Crystal  System  Functional  Remark  Pb(film)–Ru(electrode) contacts per unit interface area [per nm²]  min. contact length (film Pb to electrode Ru) [Å]  Mean interfacial bond length between film Pb and electrode Ru [Å]  Pb(film)–Sr(electrode) contacts per unit interface area [per nm²]  min. contact length (film Pb to electrode Sr) [Å]  Mean interfacial bond length between film Pb and electrode Sr [Å]
a shorted capacitor of tetragonal (P4mm) PbTiO3 (001) between RuO2-ended SrRuO3(001) electrodes  17 cation planes thick, ending in PbO, at -2% biaxial strain, cubic perovskite SrRuO3 strained to fit the film, abrupt single-domain model, at the interface that the polarization points toward  r²SCAN+rVV10  not checked against measurements  27.7  3.25  3.25  6.9  3.95  3.95